Q: What does transition-state theory on ωB97M-V//r2SCAN+rVV10 (no better than guessing on published processes) give for the initial uptake of HfCl4 with no inhibitor on Ge(100)-(2×1), with one H on each dimer atom versus amorphous SiO2 with 4.1 OH per nm² (precursor at 10 Pa) (remark: r2SCAN+rVV10 missed its lab check on sticking probabilities; first steps on ideal surfaces, not a film's selectivity; one patch of a glass that a learned potential made; the limits are for a further step that takes 1 s or no time; the slab has a lower form; this approach missed its lab check on selectivity)?
A: The lower limit of log₁₀[r_uptake(H-terminated Ge)/r_uptake(SiO2)] at 150 °C is -16.4, the lower limit of log₁₀[r_uptake(H-terminated Ge)/r_uptake(SiO2)] at 250 °C is -13.9, the lower limit of log₁₀[r_uptake(H-terminated Ge)/r_uptake(SiO2)] at 350 °C is -12.2, the upper bound of log₁₀ of the uptake rate on hydrogen-terminated germanium relative to SiO2 at 150 °C is -13.6, the upper bound of log₁₀ of the uptake rate on hydrogen-terminated germanium relative to SiO2 at 250 °C is -11.8 and the upper bound of log₁₀ of the uptake rate on hydrogen-terminated germanium relative to SiO2 at 350 °C is -10.5.